Calculated properties

SiC (space group P63mc), Cl on C's site at the Si core of the basal 90° Shockley partial, 4H polytype, Burgers vector 1/3⟨1-100⟩, line along ⟨11-20⟩, glide plane (0001), core structure: glide set, with the single-period reconstruction, one defect per 12.3 Å of line by HSE06 on r2SCAN geometries (remark: the same calculation in r2SCAN missed its lab check in Si; an electronic state is unsure) → defect–dislocation interaction energy, attraction counted as positive, Fermi energy 0.76 eV above the valence band edge 1.40 eV, defect–dislocation interaction energy, attraction counted as positive, Fermi energy 2.61 eV above the valence band edge 2.55 eV